{"formula": "InGa2N2As", "sg": "P3m1", "case": "Pb substituting for In (site 2 of 2), 1 in 8", "xc": "optB88-vdW", "remark": "doubtful: it includes the strain energy of another functional's geometry", "substitution energy [eV]": 1.7}
{"formula": "MgCd2Se3", "sg": "Cm, monoclinic", "case": "As replacing Se (As_Se) (site 2 of 6), 1 out of 12", "xc": "r2SCAN", "substitution energy [eV]": 2.3}
{"formula": "α-BiSeO3Cl", "case": "Te replacing Se (Te_Se), 1 out of 4", "xc": "r2SCAN", "remark": "doubtful: two programs disagree under PBEsol", "substitution energy [eV]": -0.7}
{"formula": "β-gallium selenide", "sg": "P6_3/mmc, hexagonal", "case": "Rh replacing Se (Rh_Se), 1 out of 16", "xc": "HSE06+D3(BJ)", "remark": "doubtful: it includes the strain energy of another functional's geometry", "substitution energy [eV]": 3.0}
{"formula": "ordered Hf0.5Zr0.5TaSe4", "sg": "Cm, monoclinic", "case": "I replacing Se (I_Se) (site 6 of 8), 1 out of 16", "xc": "mBEEF", "remark": "doubtful: it includes the strain energy of another functional's geometry", "substitution energy [eV]": 0.3}
{"formula": "Sr2Pt4Ga3Sn", "sg": "P-4m2, tetragonal", "case": "Cd replacing Sn (Cd_Sn), 1 out of 4", "xc": "LDA", "remark": "doubtful: it includes the strain energy of another functional's geometry", "substitution energy [eV]": 0.5}
{"formula": "silver thiophosphate (Ag3PS4)", "sg": "Pmn2_1, orthorhombic", "case": "Ta replacing Ag (Ta_Ag) (site 1 of 2), 1 out of 12", "xc": "PET-OMat-S+D3(BJ) (machine-learned potential)", "substitution energy [eV]": 0.7}
{"formula": "Th3P4-type La3Se4", "case": "Br replacing Se (Br_Se), 1 out of 16", "xc": "PBEsol", "substitution energy [eV]": 0.7}
{"formula": "ordered Ge0.75Si0.25", "sg": "P3m1, trigonal", "case": "B replacing Si (B_Si) (site 1 of 4), 1 out of 12", "xc": "LDA", "remark": "doubtful: it includes the strain energy of another functional's geometry", "substitution energy [eV]": 1.0}
{"formula": "Sr4CaB3N6", "sg": "Im-3m, cubic", "case": "P replacing N (P_N), 1 out of 12", "xc": "HSE06", "remark": "doubtful: it includes the strain energy of another functional's geometry", "substitution energy [eV]": 1.6}
{"formula": "RbKAlF5", "sg": "Pmmm, orthorhombic", "case": "Tl replacing K (Tl_K), 1 out of 4", "xc": "r2SCAN", "substitution energy [eV]": 2.4}
{"formula": "Cu3SbSe4", "sg": "I-42m, tetragonal", "case": "Mn replacing Sb (Mn_Sb), 1 out of 4", "xc": "vdW-DF-cx", "remark": "doubtful: it includes the strain energy of another functional's geometry", "substitution energy [eV]": -0.2}
{"formula": "Pt4Ni2GeSi2", "sg": "Pm, monoclinic", "case": "Sb replacing Si (Sb_Si) (site 2 of 2), 1 out of 8", "xc": "HSE06", "substitution energy [eV]": 2.0}
{"formula": "calcium metagermanate wollastonite", "case": "Sn replacing Ge (Sn_Ge) (site 2 of 3), 1 out of 6", "xc": "HSE06", "substitution energy [eV]": 1.7}
{"formula": "TaPtSSe3", "sg": "P3m1", "case": "Sb substituting for Se (site 3 of 3), 1 in 12", "xc": "r2SCAN+D3(BJ)", "substitution energy [eV]": 0.9}
{"formula": "C15 ZrCr2", "sg": "Fd-3m, cubic", "case": "Y replacing Zr (Y_Zr), 1 out of 8", "xc": "PBEsol", "substitution energy [eV]": 1.5}
{"formula": "stannite Cu2HgSiTe4", "case": "Sn replacing Te (Sn_Te), 1 out of 16", "xc": "PBEsol", "substitution energy [eV]": 1.2}
{"formula": "TiPtO4", "sg": "I4_1md, tetragonal", "case": "F replacing O (F_O) (next to 2 Pt and 1 Ti), 1 out of 24", "xc": "SevenNet-0 (machine-learned potential)", "substitution energy [eV]": -0.9}
{"formula": "chalcopyrite CdGeAs2", "sg": "I-42d", "case": "Nb substituting for Cd, 1 in 10", "xc": "r2SCAN", "substitution energy [eV]": 1.5}
{"formula": "HfPt9Sn2", "sg": "P4/mmm, tetragonal", "case": "Cu replacing Pt (Cu_Pt) (site 3 of 4), 1 out of 36", "xc": "PET-OMat-S (machine-learned potential)", "substitution energy [eV]": 0.3}
{"formula": "Ba2Pd4SnSb3", "sg": "C222, orthorhombic", "case": "Pt replacing Pd (Pt_Pd) (site 2 of 3), 1 out of 12", "xc": "LDA", "remark": "doubtful: it includes the strain energy of another functional's geometry", "substitution energy [eV]": 0.1}
{"formula": "Ba2Ga3Si", "sg": "Fmmm", "case": "In substituting for Si, 1 in 4", "xc": "HSE06", "substitution energy [eV]": 0.3}
{"formula": "Cu3SiTe4", "sg": "I-42m, tetragonal", "case": "Li replacing Cu (Li_Cu) (site 2 of 2), 1 out of 12", "xc": "LDA", "remark": "doubtful: it includes the strain energy of another functional's geometry", "substitution energy [eV]": -1.4}
{"formula": "1T-TiS2", "sg": "P-3m1", "case": "Zn substituting for Ti, 1 in 9", "xc": "rVV10", "substitution energy [eV]": 4.3}